{"compound": "CdMg3S3Se", "space_group": "Pmm2", "method": "r2SCAN+D3(BJ)", "effective mass of electrons [mₑ]": 0.26}